Calculated properties

At the PBEsol on r2SCAN geometries level, an extra Ru atom in organosilicate glass (SiCOH) with one methyl group to three Si (charge 0, mean over cells' lowest sites) (remark: not checked against measurements; the glass is a bond-switching model; this method may prefer other sites) shows a dissolution energy relative to bulk Ru of 4.60 eV and an E_sol (ref. free Ru atom) of -3.17 eV.

At the r2SCAN meta-GGA level, the bound vacancy–sulfur pair in Ir (Fm-3m) (S next to 8 Ir, including the vacancy's formation, S taken from S2 gas) (remark: not checked against measurements) shows an E_sol (no ZPE) of 1.89 eV and an E_sol (with ZPE) of 1.91 eV.

At the HSE06 on r2SCAN geometries level, a single interstitial Ru atom in a-HfSiO4 (charge +1, Fermi level at mid-gap, mean over cells' lowest sites) (remark: not checked against measurements; a learned potential made the glass) shows an E_sol (ref. free Ru atom) of -2.74 eV.

At the optB86b-vdW on r2SCAN geometries level, Al at the N position in TaN (P-6m2) (rich limits set by the pure elements or spontaneous vacancies, ignoring other compounds) (remark: not checked against measurements; may not be converged with the cell's size) shows an E_sol(Al), Ta-rich, μ_Al = E_bulk(Al) of 6.86 eV and an E_sol(Al), N-rich, μ_Al = E_bulk(Al) of 9.53 eV.